Calculated properties

At the r2SCAN meta-GGA level, hexagonal W-Rh compound WRh3 (space group P6_3/mmc) shows a density of states within about 0.2 eV of the Fermi level of 0.727 states/eV per atom, a shear modulus (Hill average) of 149.3 GPa, a Young's modulus (Hill average) of 386.3 GPa, an elastic constant C11 of 514.6 GPa, an elastic constant C12 of 189.9 GPa and an elastic constant C13 of 211.7 GPa.

According to rVV10, orthorhombic Cr-Ru compound Cr5Ru3 (space group Cmmm) has a density of states within about 0.2 eV of the Fermi level of 0.990 states/eV per atom and a largest spin moment on one atom of 0.000 μB.